Calculated properties

Ta3Ag (space group Cmmm) by HSEsol -> computed bandgap 0.0 eV
Y2Ge2O7 (space group C2/m), +1% biaxial strain in the (001) plane by r²SCAN (remark: without LO-TO splitting) -> highest-frequency Γ mode without LO–TO splitting 952 cm⁻¹